Computed values

Sn2MoF8 (P-1) was studied in r²SCAN+U+rVV10, where its average Bader charge of Sn equals 1.66 e, its average Bader charge of Mo equals 2.64 e and its average Bader charge of F equals -0.74 e.

Zn3TbAs3 (P6_3/mmc, no. 194) was studied in r²SCAN, where its electron effective mass for density of states calculations equals 1.8 mₑ, its N_C (300 K) equals 6.1e+19 cm⁻³, its E_CB2 − E_CB1 equals 0.00 eV, its hole effective mass m_h* equals 0.38 mₑ, its valence-band density-of-states effective mass equals 0.64 mₑ and its effective density of states in the valence band at 300 K equals 1.3e+19 cm⁻³.

Within r²SCAN, RhFeYbGe2 (I-4m2, no. 119) is found to have a plasma frequency of 2.01 eV, a v_F,rms of 2.23 ×10⁵ m/s, a λ × ρ_0 of 29.0 ×10⁻¹⁶ Ω m², a ħω_p,min of 1.91 eV, a plasma frequency along the direction where it is highest of 2.06 eV and a ρλ product along the best axis of 26.7 ×10⁻¹⁶ Ω m².

RbSn2VBr8 (P-1) was studied in HSE, where its computed smallest direct gap equals 1.93 eV and its computed band-gap energy (incl. SOC) equals 1.78 eV.

CuLaCaGe3 (Fmmm, no. 69) was studied in r²SCAN, where its bulk modulus B equals 73 GPa.

Within r²SCAN, Rb (I4_1/amd, no. 141) is found to have a formation enthalpy of 0.1 eV per atom.

MgScInI6 (P312) was studied in r²SCAN+rVV10, where its Sc 3d orbital occupancy per atom equals 1.6, its In 5s orbital occupancy per atom equals 1.9, its barycentre of the filled part of the In 5s band referenced to the valence band edge E_v equals -2.87 eV, its In 5p orbital occupancy per atom equals 1.0, its I 5p orbital occupancy per atom equals 5.4 and its barycentre of the filled part of the I 5p band referenced to the valence band edge E_v equals -2.42 eV.

Within r²SCAN+rVV10, CuY2Sb4 (P-4m2, no. 115) is found to have an ε′(633 nm) of 1.3 and an ε_2 at 633 nm of 9.5.